Simulation summary

the gas-phase dissociation BMe2Ph → BMe2 + Ph was studied in PBE0-D3(BJ)//ωB97X-D3(BJ) (remark: not checked against measurements), where its BDE at 0 K equals 4.82 eV.
the gas-phase dissociation SiCl3(hfac) → SiCl2(hfac) + Cl (hfac: hexafluoroacetylacetonato) was studied in ωB97M-V//ωB97X-D3(BJ) (remark: not checked against measurements), where its BDE at 0 K equals 2.48 eV.
the gas-phase dissociation AlCl2(dmae) → AlCl2 + dmae (dmae: 2-dimethylaminoethoxo) was studied in CCSD(T)//ωB97X-D3(BJ) (remark: not checked against measurements), where its BDE at 0 K equals 6.31 eV.
the gas-phase dissociation CrCp(OH) → Cr(OH) + Cp was studied in CCSD(T)//ωB97X-D3(BJ) (remark: not checked against measurements), where its BDE at 0 K equals 3.57 eV.